Computed values

According to LDA (VWN), a freestanding sheet of GaAlSeS has a theoretical band gap of 2.0 eV.
At the LDA level, SrAgBiSe3 [P2_1/m] shows a theoretical band gap of 0.7 eV.